GaP (R-3m), (0001) surface, 12.6 Å film / r2SCAN+D3(BJ) (remark: doubtful: it includes the strain energy of another functional's geometry) / specific surface energy: 1.88 J m-2 [expt.: GaP (zinc-blende, F-43m): surface energy 1.9 J/m² ((110) face)]
B1 ScP, (001) surface plane, 13.3 Å film / BLYP (remark: doubtful: it includes the strain energy of another functional's geometry) / specific surface energy: 0.49 J m-2
LaYO3 (R32), (10-10) surface, 6.9 Å film / SevenNet-l3i5 (machine-learned potential) / specific surface energy: 0.74 J m-2
Mg3Bi (Pm-3m), (111) surface, 13.2 Å film / PBE+D3(BJ) (remark: doubtful: it includes the strain energy of another functional's geometry) / specific surface energy: 0.68 J m-2
Ta$_3$Ti (No. 65), (010) surface plane, 9.3 Å film / DFT-LDA (remark: doubtful: it includes the strain energy of another functional's geometry) / specific surface energy: 2.68 J m-2
ZrGaH$_3$ (No. 63), (001) surface plane, 8.2 Å film / SevenNet-0 (machine-learned potential) (remark: doubtful: the cell's symmetry or starting geometry may have kept it from a lower structure) / specific surface energy: 0.70 J m-2
tetragonal AgO, (001) surface plane, 6.9 Å film / LAK (remark: doubtful: it includes the strain energy of another functional's geometry) / specific surface energy: 0.73 J m-2
Ta (No. 229), (111) surface plane, 3.8 Å film / MACE-MPA-0 (machine-learned potential) / specific surface energy: 2.84 J m-2 [expt.: Ta (bcc, Im-3m): mean surface energy 2.9 J/m² (value for 0 K)]
CoNiSi2 (P4/mmm), (110) surface, 11.8 Å film / DFT (PBEsol) / specific surface energy: 1.02 J m-2
Zn$_5$S$_4$Se (No. 8), (010) surface plane, 7.7 Å film / DFT (PBEsol) / specific surface energy: 0.48 J m-2
Ba$_2$PdO$_3$ (No. 71), (010) surface plane, 4.1 Å film / PET-OMat-S (machine-learned potential) / specific surface energy: 0.64 J m-2
beta-CsCrCl$_3$, (010) surface plane, 7.1 Å film / MACE-MPA-0 (machine-learned potential) (remark: not the ground state) / specific surface energy: 0.15 J m-2
C54 TiSi2 (Fddd), (100) surface, 3.6 Å film / DFT-LDA (remark: doubtful: it includes the strain energy of another functional's geometry) / specific surface energy: 2.24 J m-2
stishovite (SiO$_2$) (No. 136), (100) surface plane, 10.5 Å film / SevenNet-l3i5+D3(BJ) (machine-learned potential) / specific surface energy: 1.54 J m-2 [expt.: SiO2 (phase not stated): mean surface energy 0.2577 J/m² (powder, filler surface in air, sum of dispersion and polar components, gravimetric wetting measurement)]
HfZrNbN$_3$ (No. 156), (11$\bar{2}$0) surface plane, 8.0 Å film / r2SCAN meta-GGA (remark: doubtful: it includes the strain energy of another functional's geometry) / specific surface energy: 2.64 J m-2
Ni$_2$GaAs (No. 31), (100) surface plane, 6.9 Å film / DFT-LDA (remark: doubtful: it includes the strain energy of another functional's geometry) / specific surface energy: 1.58 J m-2